First-principles data

Calculations on the (110) surface of Zr2ZnIn (space group P4/mmm) (8.6 Å film) with MS-PBEl yield a density of states within about 0.2 eV of the Fermi energy of 0.977 states/eV per atom.

With optPBE-vdW, we obtain for Au5Zn4Ge (space group P4/mmm) a density of states within about 0.2 eV of the Fermi energy of 0.236 states/eV per atom.

Calculations on a free-standing 2D crystal of ScHfTe$_{4}$ (space group P2/m) (1L nanosheet) with HSE06+D3(BJ) yield a density of states within about 0.2 eV of the Fermi energy of 0.241 states/eV per atom.

Calculations on Sc$_{4}$CoCu$_{3}$(110) surface (space group P4/mmm) (slab thickness = 8.9 Å) with HISS (remark: doubtful) yield a density of states within about 0.2 eV of the Fermi energy of 0.507 states/eV per atom.